Calculated properties

1. gas-phase reaction YCl3(NH3) → YCl3 + NH3: a collision-limit estimate on CCSD(T)//PBE0-D3(BJ) (remark: not checked against measurements) log10 of an upper bound on the high-pressure rate constant in s⁻¹ at 200 °C 1.0, log10 of an upper bound on the high-pressure rate constant in s⁻¹ at 300 °C 3.8, log10 of an upper bound on the high-pressure rate constant in s⁻¹ at 400 °C 5.7
2. gas-phase reaction InH2(SiH3) → InH2 + SiH3: a collision-limit estimate on ωB97M(2)//PBE0-D3(BJ) (remark: not checked against measurements) log10 of an upper bound on the high-pressure rate constant in s⁻¹ at 200 °C -12.8, log10 of an upper bound on the high-pressure rate constant in s⁻¹ at 300 °C -7.8, log10 of an upper bound on the high-pressure rate constant in s⁻¹ at 400 °C -4.2
3. gas-phase reaction VO(OH)3 → VO(OH)2 + OH: a collision-limit estimate on r²SCAN-D4//PBE0-D3(BJ) (remark: not checked against measurements) log10 of an upper bound on the high-pressure rate constant in s⁻¹ at 200 °C -27.5, log10 of an upper bound on the high-pressure rate constant in s⁻¹ at 300 °C -19.5, log10 of an upper bound on the high-pressure rate constant in s⁻¹ at 400 °C -13.9
4. gas-phase reaction BHEt2 → BEt2 + H: a collision-limit estimate on ωB97M-V//PBE0-D3(BJ) (remark: not checked against measurements) log10 of an upper bound on the high-pressure rate constant in s⁻¹ at 200 °C -31.5, log10 of an upper bound on the high-pressure rate constant in s⁻¹ at 300 °C -23.1, log10 of an upper bound on the high-pressure rate constant in s⁻¹ at 400 °C -17.1